Computed values

A neutral Bi-on-Sc antisite (site 3 of 3) in Sc4BiSe3 (Pmmm) (32-atom cell) was studied in r2SCAN+SOC, where its density of electronic states g(E) within roughly 0.4 eV on either side of the Fermi level equals 0.559 states/eV per atom.

Within DFT (PBEsol), the neutral point defect H_i in cubic Rh3Bi2S2 (I213, No. 199) (28-atom supercell) is found to have a density of electronic states g(E) within roughly 0.4 eV on either side of the Fermi level of 0.476 states/eV per atom.

Within HSE12, the point defect Cu_Pt (12-fold site) in tetragonal Ti5Pt3 (P-4m2, No. 115) (sublattice concentration 1/12) is found to have a density of electronic states g(E) within roughly 0.4 eV on either side of the Fermi level of 0.443 states/eV per atom.

Within r2SCAN+SOC, the point defect Ru_Hf (12-fold site) in tetragonal Hf5Te4 (I4/m, No. 87) (sublattice concentration 1/15) is found to have a density of electronic states g(E) within roughly 0.4 eV on either side of the Fermi level of 0.581 states/eV per atom.

Within DFT (r2SCAN), tetragonal CrPd5P (P4/mmm, No. 123) is found to have a density of electronic states g(E) within roughly 0.4 eV on either side of the Fermi level of 0.601 states/eV per atom, an electron spin polarization in an energy window around EF of 64.14 % and a largest local magnetic moment (spin contribution) of 3.571 μB.

The point defect Li_Ag in tetragonal AuAgIn4 (P4/mmm, No. 123) (sublattice concentration 1/4) was studied in DFT (r2SCAN), where its density of electronic states g(E) within roughly 0.4 eV on either side of the Fermi level equals 0.326 states/eV per atom.

tetragonal Nb4MoNi (P4/mmm, No. 123) was studied in rVV10, where its density of electronic states g(E) within roughly 0.4 eV on either side of the Fermi level equals 1.022 states/eV per atom.

Within DFT (r2SCAN), the neutral point defect Fe_i in tetragonal BaFe2C2 (I4/mmm, No. 139) (25-atom supercell) (remark: doubtful) is found to have a density of electronic states g(E) within roughly 0.4 eV on either side of the Fermi level of 0.577 states/eV per atom, an electron spin polarization in an energy window around EF of -28.84 %, a total spin moment per cell of 4.344 μB and a largest local magnetic moment (spin contribution) of 1.493 μB.